Simulation summary

crystal & symmetry & system & functional & remark & result \\
\hline
Ge(001)-(2×1):Cl surface, apart from the reacting sites & - & reaction Si3H8(g) → Si2H5* + SiH3* (dissociative adsorption) at the two atoms of one dimer (bare Ge and bare Ge), 2.56 nm² slab cell & transition-state theory on RPBE//r2SCAN+rVV10 & r2SCAN+rVV10 missed its lab check on barriers; one fragment hasn't reached its own site & common logarithm of the barrier-crossing frequency per free site, in s⁻¹, from the gas at 1 Torr and 300 °C -9.4; common logarithm of the barrier-crossing frequency per free site, in s⁻¹, from the gas at 1 Torr and 400 °C -8.1; common logarithm of the barrier-crossing frequency per free site, in s⁻¹, from the gas at 1 Torr and 500 °C -7.1 \\
IrCp(CO) adsorbed on Ir(111) & - & - & rev-vdW-DF2 & this method missed its lab check & formation energy relative to Ir(s), CH$_{4}$(g), H$_{2}$O(g) and H$_{2}$(g) 5.86 eV \\
gas-phase dissociation GaF3(OMe2) → GaF3 + Me2O & - & - & B2GP-PLYP-D3(BJ)//ωB97X-D3(BJ) & not checked against measurements & dissociation energy at 0 K 1.35 eV \\
amorphous oxide with a metal composition of In:Ga:Zn = 1:3:2 & - & O atom (neighbours Ga at 1.80 Å (which has 4 O), Ga at 1.83 Å (4 O), Ga at 2.34 Å (5 O); 2.99 Å from the defect) at an O vacancy (charge +2; the missing O was bonded to 1 Ga and 2 Zn; nearest metals Zn at 2.4 Å, Zn at 2.6 Å, Ga at 2.8 Å, Ga at 3.4 Å and Ga at 3.4 Å), 1 eV broadening applied, energy calibrant: measured ZnO peak & LAK with a full core hole on r2SCAN geometries & such values missed their lab check; a learned potential made the glass & O K-edge XAS peak position (5th of 5 peaks) 546.7 eV \\
the aqueous conversion of [Cd(HO2)(H2O)5]⁺ (octahedral, singlet, ligand bound by 1 O, protonated at O) to [Cd(HO2)(H2O)4]⁺ (trigonal bipyramidal, singlet, ligand bound by 1 O, protonated at O) & - & balanced by liquid water; ligand, in any protonation state: peroxide & PBE0-D3(BJ)/SMD//B3LYP-D4 with no outer waters & not checked against measurements; a structure keeps a stray imaginary mode & standard Gibbs free energy change at 25 °C 2.9 kJ/mol \\
a-TiO$_{2}$ (4.1 OH/nm²) & - & reaction O-H* + Mo(PhEt)2 → O-Mo(PhEt)(PhEt·H)* (Mo(PhEt)2 = bis(ethylbenzene)molybdenum), supercell area 1.46 nm², p$_{gas}$ = 10 Pa & transition-state theory on r2SCAN+rVV10 & this method missed its lab check on sticking probabilities; a lower path may exist; a spin crossing wasn't calculated; a structure isn't fully relaxed; its electronic state is in doubt; one patch of a glass that a learned potential made; the path was followed in a higher electronic state & log10 of the back-reaction rate constant in s⁻¹ at 250 °C 3.3 \\
MoO$_{2}$I$_{2}$ + Al → MoO$_{2}$I + AlI reaction with all species adsorbed on Mo(110) & - & - & harmonic transition-state theory on r2SCAN+rVV10//rev-vdW-DF2 & the same calculation in rev-vdW-DF2 missed its lab check on barriers; a bond is so stretched that an adsorbate may be little more than its pieces & log10 of the reverse rate constant in s⁻¹ at 300 °C, per site at unit coverages 7.1 \\
gas-phase ion-pair formation e⁻ + InH2(OMe) → InH(OMe)⁺ + H⁻ + e⁻ & - & - & PBE0-D3(BJ)//ωB97X-D3(BJ) & not checked against measurements & thermochemical onset at 0 K 9.23 eV \\
(201)/[010] STGB in C11b MoSi$_{2}$ & - & - & r2SCAN + Landauer transport & this method missed its lab check on pure metals' clean boundaries; sensitive to the cell, as the crystal has few channels; may not be converged & resistance–area product (RA) 11.1 fΩ m²; electron reflection coefficient R (mean) 56.7 %; Landauer conductance per unit area 0.05090 ×10¹⁵ S/m² \\
hexagonal indium arsenide InAs & P6$_{3}$mc & γ-line for a rigid shift of 1/3[2-1-10] on the (0001) plane, on the shuffle plane & HSE06 on r2SCAN geometries & not checked against measurements; the cell has little or no gap & unstable stacking energy, atoms relaxed laterally as well as along the fault normal 827 mJ/m² \\
e + SiF$_{2}$ClBr → Cl + SiF$_{2}$Br+ + 2e (dissociative ionization, gas phase) & - & - & ωB97M-V//ωB97X-D3(BJ) & not checked against measurements & thermochemical onset at 0 K 13.22 eV \\
clean (0001) surface of ruthenium & - & reaction [C4H10O3P]H* + Hf(MeCp)2Me(OMe) → [C4H10O3P]Hf(MeCp)2(OMe)* + CH4 (Hf(MeCp)2Me(OMe) = methoxo(methyl)bis(methylcyclopentadienyl)hafnium) at a full inhibitor layer of butylphosphonic acid (bound by BuPO3H2 → PC4H10O3* + ½ H2; 5.7 per nm²), less one molecule per cell,, lateral cell area: 1.57 nm² & r2SCAN+rVV10 & not checked against measurements; from a constrained structure, not a true saddle; the reference layer relaxed to a lower form & ΔE$_{TS}$ (vs. separated reactants) 3.35 eV; reaction barrier from the adsorbed state 4.10 eV \\